* the gas-phase dissociative electron attachment e⁻ + IrCl2(OH) → IrCl(OH)⁻ + Cl: CCSD(T)//ωB97X-D3(BJ) (remark: not checked against measurements; a ground state's spin is unsure) thermochemical reaction threshold ΔE(0 K) 0.12 eV
* reaction Ru(C6H6)(chd)(g) + Al(CH3)3(g) → RuAl(s) + chd(g) + 25/21 C6H6(g) + 3/14 H2(g) + 13/7 CH4(g), chd: 1,3-cyclohexadiene: rev-vdW-DF2 (remark: this method missed its lab check, putting depositions too far uphill) reaction energy from total electronic energies -2.91 eV, Gibbs reaction energy at 200 °C, all gases at 1 bar each -4.07 eV, Gibbs reaction energy at 300 °C, all gases at 1 bar each -4.30 eV, Gibbs reaction energy at 400 °C, all gases at 1 bar each -4.53 eV